Q: What does DFT-HSE06 give for MgNi3B (Pm-3m) (remark: doubtful: it includes the strain energy of another functional's geometry)?
A: The heat of formation is -0.25 eV/atom.

Q: What does HSE06+D3(BJ) give for monoclinic P2Te (P21/m) (remark: doubtful: it includes the strain energy of another functional's geometry)?
A: The heat of formation is 0.12 eV/atom.

Q: What does PET-OMAD-S+D3(BJ) (machine-learned potential) give for rhombohedral Ba2GeI6 (R-3m)?
A: The heat of formation is -1.55 eV/atom.

Task: estimate the PET-OMat-S (machine-learned potential) result for monoclinic Sr8PtAu (C2/m).
Answer: heat of formation -0.38 eV/atom